{"compound": "trigonal SrCd2As2", "space_group": "P-3m1", "system": "(0001) slab, terminated by Cd over As, from the bulk band edges", "method": "DFT-HSE06", "VBM depth below vacuum [eV]": 4.27}